Compound & Symmetry & Case & Method & Remark & Result \\
\hline
Ti2Ag & I4/mmm & r2SCAN structure & LAK + Boltzmann transport with a constant mean free path & the same calculation in r2SCAN missed its lab check & ordinary Hall coefficient R$_{0}$ at 295 K in a weak field parallel to a (negative for electron-like carriers) 0.859 ×10⁻¹⁰ m³/C; low-field ordinary Hall coeff. (295 K, B ∥ c, n-type negative) 1.92 ×10⁻¹⁰ m³/C; ordinary R$_{H}$ at 295 K (low-field limit, directional average, negative if electron-like) 1.21 ×10⁻¹⁰ m³/C \\
ZnLi$_{2}$Si & P6$_{3}$/mmc & r2SCAN-optimized geometry & PBEsol + Boltzmann transport with a constant relaxation time & the same calculation in r2SCAN missed its lab check on Hall coefficients for a constant mean free path; so anisotropic that a polycrystal's value can lie far from the mean & ordinary Hall coefficient R$_{0}$ at 295 K in a weak field parallel to a (negative for electron-like carriers) -18.9 ×10⁻¹⁰ m³/C; low-field ordinary Hall coeff. (295 K, B ∥ c, n-type negative) 13.9 ×10⁻¹⁰ m³/C; ordinary R$_{H}$ at 295 K (low-field limit, directional average, negative if electron-like) -8.00 ×10⁻¹⁰ m³/C \\
Ag$_{2}$La & Imma & r²SCAN geometry, a < b < c setting & PBEsol + Boltzmann transport with a constant relaxation time & the same calculation in r2SCAN missed its lab check on Hall coefficients for a constant mean free path; a component's sign depends on the scattering that is assumed & ordinary Hall coefficient R$_{0}$ at 295 K in a weak field parallel to a (negative for electron-like carriers) -2.43 ×10⁻¹⁰ m³/C; low-field Hall coefficient R$_{0}$ for H ∥ b at T = 295 K -0.621 ×10⁻¹⁰ m³/C; low-field ordinary Hall coeff. (295 K, B ∥ c, n-type negative) 0.508 ×10⁻¹⁰ m³/C; ordinary R$_{H}$ at 295 K (low-field limit, directional average, negative if electron-like) -0.848 ×10⁻¹⁰ m³/C \\
YHg & Pm-3m & r2SCAN structure & r²SCAN + Boltzmann transport with a constant mean free path & this method missed its lab check; the mean Hall coefficient's sign depends on the scattering that is assumed & ordinary R$_{H}$ (295 K, B → 0) 1.09 ×10⁻¹⁰ m³/C \\